According to r2SCAN, Mo12SnPb3 (Fm-3) has a mean density of states in a window of roughly ±0.4 eV centred on EF of 0.594 states/eV per atom and a mixing energy relative to Mo3Sn and Mo3Pb in the Pm-3n structure of -0.415 meV atom⁻¹.